Computed values

La2Ir3CuGe4 (P-4m2) by DFT (r2SCAN) → absolute value of the nuclear quadrupole coupling constant of copper 16.2 MHz, highest NQR transition frequency for Cu 8.10 MHz
Ba₃In₂O₄S₂ (I4/mmm) by DFT (r2SCAN) → mean atomic volume 20.1 Å³ per atom
Hf₂TaMn₃ (P6₃/mmc) by DFT (r2SCAN) → average atomic basin volume of hafnium from Bader analysis 15.8 Å3, average atomic basin volume of tantalum from Bader analysis 20.6 Å3, average atomic basin volume of manganese from Bader analysis 15.9 Å3
RhAuIn₂ (P4/mmm) by DFT (r2SCAN) → volume-specific absorption cross-section σ_abs/V of a small sphere in H₂O (400–700 nm) 21 μm²/μm³, volume-specific absorption cross-section σ_abs/V of a small sphere in H₂O (700–1350 nm) 5.6 μm²/μm³
TiRhIrCu (F-43m) by DFT (r2SCAN) → calculated Eg (with SOC) 0.00 eV
Zr₃Au₄Sn₄ (I-42m) by DFT (r2SCAN) → elastic stiffness constant C11 144 GPa, elastic stiffness constant C12 85.0 GPa, elastic stiffness constant C13 80.8 GPa, elastic stiffness constant C33 140 GPa, elastic stiffness constant C44 50.8 GPa, elastic stiffness constant C66 55.2 GPa
Y₂FeRuSi₂ (P-4m2) by DFT (r2SCAN) → B0 103 GPa
BaAu₁₂Ga₆ (R-3m) by DFT (r2SCAN) → mean atomic volume 19.4 Å³ per atom